r2SCAN+rVV10 gives initially bare a-HfO<sub>2</sub> after replacement of 7.5 O/nm² with Cl (2 Cl per O replaced) (cell area 1.20 nm²) (remark: a rebuilt layer, which a real surface needn't reach; from a provisional projection; one patch of a glass that a learned potential made; the slab may be too thin) a mean Cl-Hf ICOHP for added chlorine bonded to 2 Hf of -3.48 eV and an avg. Cl-Hf bond order from ICOBI, added Cl on 2 Hf of 0.52.